DFT results

## Cu2AgAsSeS3 [Cm, no. 8]
PBEsol+D3(BJ) results
reflectance (589 nm): 32.02 %
refractive index n (λ = 589 nm): 3.349
optical constant k at λ = 589 nm: 0.891
refractive index n (λ = 193 nm): 2.329
optical constant k at λ = 193 nm: 1.794

## SrP3 [C2/m, no. 12], at 3 GPa
MVS results
reflectance (589 nm): 32.00 %
refractive index n (λ = 589 nm): 3.518
optical constant k at λ = 589 nm: 0.529
refractive index n (λ = 193 nm): 2.093
optical constant k at λ = 193 nm: 2.156

## IrB2 [Pmmn]
TPSS results
reflectance (589 nm): 48.77 %
refractive index n (λ = 589 nm): 2.153
optical constant k at λ = 589 nm: 2.621
refractive index n (λ = 193 nm): 2.376
optical constant k at λ = 193 nm: 1.707

## Sr3GeO [Pnma]
SG4 results
reflectance (589 nm): 45.31 %
refractive index n (λ = 589 nm): 3.645
optical constant k at λ = 589 nm: 2.255
refractive index n (λ = 193 nm): 1.087
optical constant k at λ = 193 nm: 1.328

## CoNi3Ge2 [P4mm, no. 99]
DFT-PBEsol results
reflectance (589 nm): 56.37 %
refractive index n (λ = 589 nm): 3.402
optical constant k at λ = 589 nm: 3.437
refractive index n (λ = 193 nm): 1.409
optical constant k at λ = 193 nm: 2.036

## purple gold (AuAl2), +3% shear strain between [001] and [110]
DFT-r2SCAN results
reflectance (589 nm): 51.58 %
refractive index n (λ = 589 nm): 0.751
optical constant k at λ = 589 nm: 1.771
refractive index n (λ = 193 nm): 0.921
optical constant k at λ = 193 nm: 2.032

## Cd2WNbN4 [P-6m2, no. 187], at 7.5 GPa
DFT-r2SCAN results
reflectance (589 nm): 33.22 %
refractive index n (λ = 589 nm): 3.484
optical constant k at λ = 589 nm: 0.872
refractive index n (λ = 193 nm): 2.893
optical constant k at λ = 193 nm: 2.296

## Heusler NbCo2Sn
DFT-PBEsol results
reflectance (589 nm): 52.83 %
refractive index n (λ = 589 nm): 4.480
refractive index n (λ = 193 nm): 1.967
optical constant k at λ = 193 nm: 2.244

## Ba2Cu6In [P-3m1, no. 164]
TM results
reflectance (589 nm): 62.34 %
refractive index n (λ = 589 nm): 2.121
optical constant k at λ = 589 nm: 3.576
refractive index n (λ = 193 nm): 1.024
optical constant k at λ = 193 nm: 1.518

## MgHg3S2Se2 [R3m, no. 160], +1% biaxial strain in the (0001) plane
DFT-PBEsol results
reflectance (589 nm): 27.61 %
refractive index n (λ = 589 nm): 3.001
optical constant k at λ = 589 nm: 0.757
refractive index n (λ = 193 nm): 2.153
optical constant k at λ = 193 nm: 1.696

## Nb4SO7 [R3, no. 146]
DFT-PBEsol results
reflectance (589 nm): 18.85 %
refractive index n (λ = 589 nm): 1.880
optical constant k at λ = 589 nm: 0.986
refractive index n (λ = 193 nm): 2.504
optical constant k at λ = 193 nm: 1.600

## Sc3GeN2 [P6_3/mmc, no. 194], at 6 GPa
TPSS results
reflectance (589 nm): 50.08 %
refractive index n (λ = 589 nm): 2.606
optical constant k at λ = 589 nm: 2.807
refractive index n (λ = 193 nm): 2.000
optical constant k at λ = 193 nm: 1.877

## Rb2TeO2F4 [I4/m], -1.5% uniaxial strain along [100]
DFT-r2SCAN results
reflectance (589 nm): 4.565 %
refractive index n (λ = 589 nm): 1.543
optical constant k at λ = 589 nm: 0.000
refractive index n (λ = 193 nm): 1.892
optical constant k at λ = 193 nm: 0.128

## Nb3TiC2N2 [P3m1, no. 156]
DFT-r2SCAN results
reflectance (589 nm): 41.80 %
refractive index n (λ = 589 nm): 3.637
optical constant k at λ = 589 nm: 1.869
refractive index n (λ = 193 nm): 2.265
optical constant k at λ = 193 nm: 2.152

## cubic antiperovskite Ca3GeO [Pm-3m, no. 221], +3% biaxial strain in the (001) plane, other dimensions held
DFT (LDA) results
reflectance (589 nm): 39.39 %
refractive index n (λ = 589 nm): 3.335
optical constant k at λ = 589 nm: 1.794
refractive index n (λ = 193 nm): 0.812
optical constant k at λ = 193 nm: 1.396

## Pb3SnSe4 [I4/mmm]
TM results
reflectance (589 nm): 54.63 %
refractive index n (λ = 589 nm): 5.553
optical constant k at λ = 589 nm: 2.453
refractive index n (λ = 193 nm): 1.286
optical constant k at λ = 193 nm: 1.458

## anatase (titania)
DFT-r2SCAN results
remark: doubtful: two programs disagree under PBEsol
reflectance (589 nm): 20.28 %
optical constant k at λ = 193 nm: 1.014

## CoAu4Cu5 [P3m1, no. 156]
DFT-r2SCAN results
reflectance (589 nm): 68.81 %
optical constant k at λ = 589 nm: 3.693
optical constant k at λ = 193 nm: 1.458

## Sc2Cu2Ga [P4/mbm]
DFT-r2SCAN results
reflectance (589 nm): 53.82 %
refractive index n (λ = 589 nm): 2.626
optical constant k at λ = 589 nm: 3.098
refractive index n (λ = 193 nm): 1.256
optical constant k at λ = 193 nm: 1.970

## In6PSb5 [Pmmm, no. 47]
v2-sregTM results
remark: doubtful
reflectance (589 nm): 73.21 %
refractive index n (λ = 589 nm): 3.002
optical constant k at λ = 589 nm: 5.367
optical constant k at λ = 193 nm: 2.025

## Pd3C [P6_322, no. 182]
vdW-DF2 results
reflectance (589 nm): 51.47 %
refractive index n (λ = 589 nm): 2.842
optical constant k at λ = 589 nm: 2.944
refractive index n (λ = 193 nm): 1.357
optical constant k at λ = 193 nm: 1.560

## L10 NbIr, +2% uniaxial strain along [001]
AM05 results
reflectance (589 nm): 58.81 %
refractive index n (λ = 589 nm): 4.343
optical constant k at λ = 589 nm: 3.692
refractive index n (λ = 193 nm): 1.199
optical constant k at λ = 193 nm: 2.776

## InAl4N2P3 [I-4m2, no. 119]
r2SCAN+D4 results
reflectance (589 nm): 24.64 %
refractive index n (λ = 589 nm): 2.959
optical constant k at λ = 589 nm: 0.184
refractive index n (λ = 193 nm): 2.201
optical constant k at λ = 193 nm: 2.398

## CaAuAs [P-6m2]
DFT-r2SCAN results
reflectance (589 nm): 41.32 %
refractive index n (λ = 589 nm): 3.899
optical constant k at λ = 589 nm: 1.605
refractive index n (λ = 193 nm): 1.618
optical constant k at λ = 193 nm: 1.437

## YSc2Au3 [P4/mmm]
LAK results
reflectance (589 nm): 38.85 %
refractive index n (λ = 589 nm): 1.567
optical constant k at λ = 589 nm: 1.913
refractive index n (λ = 193 nm): 1.471
optical constant k at λ = 193 nm: 2.295

## TiCoSi [Pnma, no. 62], +1% uniaxial strain along [100]
DFT-PBEsol results
reflectance (589 nm): 56.90 %
refractive index n (λ = 589 nm): 3.642
optical constant k at λ = 589 nm: 3.500
refractive index n (λ = 193 nm): 1.769
optical constant k at λ = 193 nm: 1.828

## MnAu5 [Pmmn], spins alternating (010) planes
DFT-r2SCAN results
reflectance (589 nm): 69.08 %
refractive index n (λ = 589 nm): 1.558
optical constant k at λ = 589 nm: 3.689
refractive index n (λ = 193 nm): 1.355
optical constant k at λ = 193 nm: 1.435

## Hg2ZnSeTe2 [P3m1, no. 156], at 2 GPa
DFT-PBEsol results
reflectance (589 nm): 36.90 %
refractive index n (λ = 589 nm): 3.482
refractive index n (λ = 193 nm): 1.492
optical constant k at λ = 193 nm: 2.164

## GaB3NP3 [Pm, no. 6]
DFT-PBEsol results
reflectance (589 nm): 28.29 %
refractive index n (λ = 589 nm): 3.246
optical constant k at λ = 589 nm: 0.278
refractive index n (λ = 193 nm): 2.530
optical constant k at λ = 193 nm: 3.155

## Cr2B [I4/mcm], +2% uniaxial strain along [001]
WC results
reflectance (589 nm): 55.58 %
refractive index n (λ = 589 nm): 3.557
optical constant k at λ = 589 nm: 3.357
refractive index n (λ = 193 nm): 1.355
optical constant k at λ = 193 nm: 2.215

## yttrium disulfide [P4_2/mnm, no. 136]
DFT-PBEsol results
reflectance (589 nm): 4.384 %
refractive index n (λ = 589 nm): 1.411
optical constant k at λ = 589 nm: 0.300
refractive index n (λ = 193 nm): 2.153
optical constant k at λ = 193 nm: 1.195

## PuGaSn [P6/mmm]
v2-sregTM results
reflectance (589 nm): 60.62 %
refractive index n (λ = 589 nm): 3.614
optical constant k at λ = 589 nm: 3.927
refractive index n (λ = 193 nm): 0.916
optical constant k at λ = 193 nm: 2.365